compound	case	functional	remark	mean nearest-neighbor distance of Al [Å]	displacement of Al from the lattice site [Å]	mean nearest-neighbor distance of the replaced atom in the undoped host [Å]
crystalline InP (F-43m) containing 6.25 Al_In impurities per hundred In sites (1.2×10²¹ cm⁻³)	periodic array of neutral dopants, at the undoped r2SCAN+rVV10 lattice, site symmetry -43m	DFT (r2SCAN)	not checked against measurements	2.399	0.00	2.549